Computed values

According to PBEsol, sulfur replacing selenium (site 1 of 4) in MgCd3Se2Te2 in P3m1, #156 (1 in 12) has an energy of substitution of -0.05 eV. According to r2SCAN+D3(BJ), HfPdSi in P21/m (remark: doubtful: it includes the strain energy of another functional's geometry) has a formation energy of -1.01 eV/atom. According to GAM, Au5Sn2Sb2 in C2/m, #12 has an average DOS within approximately ±0.4 eV of the Fermi level of 0.405 states/eV per atom. According to r2SCAN+rVV10, PbAl2ZrO6 in P-3m1, #164 has a directional harmonic mean hole mass ⟨1/mh*⟩⁻¹ of 1.490 m₀. At the HISS level, a (11-20)-oriented surface of Y4SnC2Bi in P-6m2, #187 (3.6 Å film) (remark: doubtful) shows a theoretical minimum vertical band gap of 0.677 eV. According to LDA, PtPd5 in C2/m, #12 has an average DOS within approximately ±0.2 eV of the Fermi level of 2.174 states/eV per atom. At the WC level, Zr2Si in I4/mcm, #140 shows an average DOS within approximately ±0.4 eV of the Fermi level of 0.615 states/eV per atom. According to PET-OMat-S (machine-learned potential), Co8Ga in I4/mmm, #139 has a Hill-averaged shear modulus GH of 84.41 GPa, an E_Hill of 217.0 GPa, an elastic constant C11 of 296.6 GPa, an elastic constant C12 of 79.26 GPa, an elastic constant C13 of 131.7 GPa and an elastic constant C33 of 239.2 GPa.